{"formula": "α-quartz SiO2(0001) with 9.7 geminal silanols per nm²", "case": "etch step (*O)SiF3 + CH3F(g) → *OCH3 + SiF4(g) (CH3F breaking the last Si-O back bond; once the site has reacted with 1 HF), 1.44 nm² cell", "xc": "transition-state theory on HSE06-D3(BJ)//r2SCAN+rVV10 with a ωB97M-V cluster correction", "remark": "r2SCAN+rVV10 missed its lab check on barriers; other bonds change too", "log10 of the rate of crossing the barrier in s⁻¹ (from the gas at 1 Torr, per free site, 25 °C)": -65.1, "log10 of the rate of crossing the barrier in s⁻¹ (from the gas at 1 Torr, per free site, 250 °C)": -36.7, "log10 of the rate of crossing the barrier in s⁻¹ (from the gas at 1 Torr, per free site, 600 °C)": -21.4, "log10 of the rate constant of crossing the barrier in s⁻¹ (from the adsorbed state, 25 °C)": -61.1, "log10 of the rate constant of crossing the barrier in s⁻¹ (from the adsorbed state, 250 °C)": -30.6, "log10 of the rate constant of crossing the barrier in s⁻¹ (from the adsorbed state, 600 °C)": -14.4}
{"formula": "zinc-blende AlP", "case": "B_P center, neutral, 2 unpaired electrons, 1e20 defects/cm³", "xc": "HSE06 (partly with r2SCAN force constants) + T-matrix and Boltzmann transport", "remark": "the same calculation in r2SCAN missed its lab check; leaves out scattering by the defect's spin or reorientation; rough, as its electronic state depends on the k-points; rough, as an atom is too loosely held to be harmonic", "mean phonon-defect scattering rate (1 THz) [ns⁻¹]": 3.3, "mean phonon-defect scattering rate (1.5 THz) [ns⁻¹]": 59, "mean phonon-defect scattering rate (2 THz) [ns⁻¹]": 270, "mean phonon-defect scattering rate (3 THz) [ns⁻¹]": 110, "mean phonon-defect scattering rate (4 THz) [ns⁻¹]": 66, "mean phonon-defect scattering rate (6 THz) [ns⁻¹]": 43}
{"formula": "RuSi", "sg": "#221", "case": "vacancy-assisted niobium migration, on Ru's site, paired with a vacancy of Ru", "xc": "RPBE on r2SCAN geometries", "remark": "not checked against measurements; may not be converged with the cell's size", "solute-vacancy binding energy (positive if they attract) [eV]": -0.06}
{"formula": "a-InGaZnO (In:Ga:Zn = 2:1:3)", "case": "Zn atom (bonded to 5 O; 2.85 Å from the defect) at an O vacancy holding two H (charge +2; as one H on metal and a hydroxyl; the missing O was bonded to 3 In and 1 Zn; nearest metals In at 2.1 Å, In at 2.1 Å, Zn at 2.5 Å, In at 2.6 Å and Zn at 3.2 Å)", "xc": "HSE06 on r2SCAN geometries", "remark": "such values missed their lab check; a learned potential made the glass", "quadrupole coupling C_Q of ⁶⁷Zn [MHz]": -28.8}
{"formula": "Si–O bond scission in SiF₃-OSi(OH)₃, a molecular model of SiO₂, via acidic hydrolysis with H₃O⁺ in water", "case": "6 further explicit waters, etchant at 1 mol/L, associative path", "xc": "ωB97M-V/SMD//B3LYP-D4", "remark": "this method missed its lab check; no saddle was found, so a constrained structure stands in for it; probably too high, as the hydronium must stay beside the bond", "Gibbs energy of the first transition state relative to the separated reactants (Si-O forms and H transfer, 25 °C) [kJ/mol]": 36.0}
{"formula": "gaseous MoO2(NEtMe)", "case": "name: (ethylmethylamido)dioxomolybdenum", "xc": "G0W0@ωB97X-D3(BJ)//ωB97X-D3(BJ)", "remark": "not checked against measurements", "binding energy of occupied level 19 (counted from the highest, with levels of like energy grouped) [eV]": 22.2, "binding energy of occupied level 20 (counted from the highest, with levels of like energy grouped) [eV]": 24.8, "binding energy of occupied level 21 (counted from the highest, with levels of like energy grouped) [eV]": 26.9, "binding energy of occupied level 22 (counted from the highest, with levels of like energy grouped) [eV]": 27.6, "binding energy of occupied level 23 (counted from the highest, with levels of like energy grouped) [eV]": 28.4}
{"formula": "bare Rh(111)", "case": "band of the C-H stretch of CH3 bonded to two Rh (the lower in wavenumber of 2 such; one mode per cell) at the reacting site after the step OMe* → O* + CH3* (earlier: OMe is adsorbed alone), 1.0 nm² cell", "xc": "DFT-PBEsol", "remark": "not checked against measurements; the product may have lower forms", "infrared intensity (per cell, field normal to the surface) [km/mol]": 0.9}
{"formula": "bare Cr₂O₃(01-12) surface", "case": "reaction Cr* + CH3COOH(g) → Cr(CH3COO)* + H* (on O) at a top Cr atom (originally bonded to 5 O), 1.32 nm² cell", "xc": "r2SCAN+rVV10", "remark": "not checked against measurements", "reaction energy of the ligand's uptake [eV]": -2.75}
{"formula": "monoclinic ZrO₂", "case": "N_O-N_O pair, in its lowest form at each charge", "xc": "DD-r2SCAN", "remark": "not checked against measurements", "lowest principal value of the elastic dipole (positive if it expands the crystal) (charge +4, Fermi level at the valence band top) [eV]": 1.1, "middle principal value of the elastic dipole (positive if it expands the crystal) (charge +4, Fermi level at the valence band top) [eV]": 12.3, "highest principal value of the elastic dipole (positive if it expands the crystal) (charge +4, Fermi level at the valence band top) [eV]": 18.7}
{"formula": "Si0.5Ge0.5(100)-(2×1), with one H on each dimer atom", "case": "etch step (*Ge)(*Si)Ge(OH)2 + H2O(g) → (*Si)Ge(OH)3 + *GeH (H2O breaking the Ge-Ge back bond; once the site has reacted with 1 H2O), at the Ge that starts bonded to O at 1.79, O at 1.80, Si at 2.40 and Ge at 2.44 Å, whose 2.44 Å bond breaks, 1.22 nm² cell", "xc": "transition-state theory on HSE06-D3(BJ)//r2SCAN+rVV10 with a ωB97M-V cluster correction", "remark": "r2SCAN+rVV10 missed its lab check on barriers; one random arrangement of the alloy", "log10 of the rate of crossing the barrier in s⁻¹ (from the gas at 1 Torr, per free site, 25 °C)": -19.4, "log10 of the rate of crossing the barrier in s⁻¹ (from the gas at 1 Torr, per free site, 250 °C)": -10.1, "log10 of the rate of crossing the barrier in s⁻¹ (from the gas at 1 Torr, per free site, 600 °C)": -5.0, "log10 of the rate constant of crossing the barrier in s⁻¹ (from the adsorbed state, 25 °C)": -15.5, "log10 of the rate constant of crossing the barrier in s⁻¹ (from the adsorbed state, 250 °C)": -3.5, "log10 of the rate constant of crossing the barrier in s⁻¹ (from the adsorbed state, 600 °C)": 2.9}
{"formula": "3C-SiC", "sg": "#216", "case": "Ir_Si center, 3C polytype, charge 0, spin 1/2, about Cs symmetry, nucleus: C with 4 Si at 1.88 to 1.89 Å, 4.77 Å from the atom with the most spin, mean of 2 alike, the highest in isotropic coupling's size of 4 such", "xc": "r2SCAN on HSE06 geometries", "remark": "probably depends on the cell's size; in a test radical the isotropic part was over 25% off the all-electron value", "isotropic ¹³C hyperfine coupling a [MHz]": 16.0, "axial ¹³C hyperfine coupling b (A∥ = a + 2b) [MHz]": 0.75}
{"formula": "Ta", "sg": "#229", "case": "Crᵢ diffusion", "xc": "optB86b-vdW on r2SCAN geometries", "remark": "not checked against measurements; activation energies built on it missed their lab check", "migration barrier (in all three dimensions) [eV]": 0.26}